When interstitial O atom in the vicinity of the a-HfO2/a-InGa3Zn2O8 interface (0.1 Å into the amorphous HfO2 from interface 2, bonded to 1 In + 2 O at charge +2, bonded to 2 Ga + 1 In + 1 Zn at charge -2) is calculated with r2SCAN (remark: one site in one model; shallow levels aren't counted; the defect moves or rebonds away from this site; its depth differs with its charge), the stable charge with the Fermi level at the VBM of amorphous InGa3Zn2O8 is 1 e and the stable charge with the Fermi level at the CBM of amorphous InGa3Zn2O8 is -2 e.
We ran HISS on interstitial O atom in the vicinity of the a-Al2O3/a-InGa3Zn2O8 interface (5.4 Å into the amorphous Al2O3 from interface 1, bonded to 1 Al + 1 O at charge 0, bonded to 3 Al at charge -2) (remark: one site in one model; shallow levels aren't counted) and found that its stable charge with the Fermi level at the VBM of amorphous InGa3Zn2O8 is 0.00 e and its stable charge with the Fermi level at the CBM of amorphous InGa3Zn2O8 is -2 e.